DFT results

SCAN gives Pb3HfTi2O9 in Cmmm (at 8 GPa) an effective mass of electrons of 0.72 m₀.
optB88-vdW gives Cs<sub>2</sub>SeBrF<sub>6</sub> in Fm-3m, cubic a V/N of 22.1 Å3/atom.
GGA-PBE gives Sc2Mo4Al3C3 in Cmcm (-1.6% biaxial strain in the (001) plane) a maximum distance from Al to its first-shell neighbors of 2.806 Å and a lattice strain Δd/d<sub>0</sub> of the (001) planes of 1.113 %.
GFN1-xTB (tight binding) gives fluorite-type cobalt disilicide in Fm-3m, cubic (uniaxial [110] strain of +1.5%) a ΔE vs. the undeformed cell of 1.316 meV atom⁻¹ and a uniaxial tensile stress (negative in compression) of 2.094 GPa.
GGA-PBE gives Tl2La2Sb2O in Imm2 a mean density of states in a window of roughly ±0.2 eV centred on E<sub>F</sub> of 0.274 states/eV per atom.
LDA predicts that AuCu3-type YIn<sub>3</sub> has a ν<sub>VRH</sub> of 0.302, a longitudinal sound velocity v<sub>l</sub> (polycrystalline) of 3.816 km s⁻¹, a transverse wave speed c<sub>T</sub> in a polycrystalline solid of 2.032 km s⁻¹ and a θ<sub>D</sub> from the mean sound velocity of 237.7 K.
PBE+D3(BJ) predicts that low clinoenstatite magnesium metasilicate (remark: doubtful) has a harmonic mean of the directional hole effective masses of 6.114 m₀.
HSE predicts that RuNbO<sub>4</sub> in I-4m2, tetragonal has a magnetic moment of 0.17 Bohr magnetons per atom.
PET-MAD-S 1.6 (machine-learned potential) predicts that CaMgNH in I-4m2 has a Hill shear modulus of 54.53 GPa, a Hill Young's modulus E<sub>H</sub> of 130.7 GPa, an elastic constant C<sub>11</sub> of 146.4 GPa, an elastic constant C<sub>12</sub> of 68.18 GPa, an elastic constant C<sub>13</sub> of 31.33 GPa and an elastic constant C<sub>33</sub> of 111.1 GPa.
PET-OMAD-S (machine-learned potential) predicts that In<sub>6</sub>P<sub>5</sub>As in Cm, monoclinic has an E<sub>form</sub> of -0.20 eV per atom.
LDA predicts that Cd<sub>3</sub>SnS<sub>2</sub>Te<sub>2</sub> in P4/mmm, tetragonal (at 1 gigapascals) has a mean density of states in a window of roughly ±0.2 eV centred on E<sub>F</sub> of 0.213 states/eV per atom.
HSE predicts that FeSi (iron monosilicide) in P6/mmm, hexagonal has a maximum local spin moment of 2.436 μB.
GGA-PBEsol predicts that LiIrGa2 in Fm-3m has a mean density of states in a window of roughly ±0.2 eV centred on E<sub>F</sub> of 0.387 states/eV per atom and a ⟨v<sub>F</sub>⟩ of 8.150 10⁵ m/s.
rev-vdW-DF2 predicts that Ge<sub>7</sub>SiC<sub>8</sub> in P3m1, trigonal (-0.8% isotropic strain within the (0001) plane) has a lattice strain Δd/d<sub>0</sub> of the (0001) planes of 0.108 %.
r²SCAN predicts that NaPbAs in P42/mmc has a mean density of states in a window of roughly ±0.2 eV centred on E<sub>F</sub> of 0.227 states/eV per atom.
PET-OMat-S (machine-learned potential) gives Ni<sub>2</sub>Cu<sub>3</sub>Al in Pm, monoclinic (+2.4% isotropic strain within the (001) plane) a V/N of 12.2 Å3/atom.